Computed values

At the r²SCAN level, cubic copper iodide CuI (F-43m) (under [110] uniaxial tensile stress) shows a separation of the copper–iodine neighbours most extended by the load at 0% applied tensile strain of 2.604 Å, a separation of the copper–iodine neighbours most extended by the load at 1% applied tensile strain of 2.608 Å, a separation of the copper–iodine neighbours most extended by the load at 2.5% applied tensile strain of 2.615 Å, a separation of the copper–iodine neighbours most extended by the load at 5% applied tensile strain of 2.631 Å, a separation of the copper–iodine neighbours most extended by the load at 7.5% applied tensile strain of 2.652 Å and a separation of the copper–iodine neighbours most extended by the load at 10% applied tensile strain of 2.677 Å.